Simulation summary

α-cristobalite SiO2(101) with 4.9 single silanols per nm², etch step (*O)3SiCl + HF(g) + H2O(g) → (*O)2SiClF + *OH + H2O(g) (HF breaking the Si-O back bond, with H2O as the proton's relay), 1.63 nm² cell by HSE06-D3(BJ)//r²SCAN+rVV10 (remark: r2SCAN+rVV10 missed its lab check on barriers; a higher saddle may lie on the way; a lower path may exist) -> activation energy E_a with respect to the adsorbed reactant state 1.72 eV, E_TS (relative to separated reactants) 0.40 eV, ΔE‡_rev (adsorbed products → TS) 0.53 eV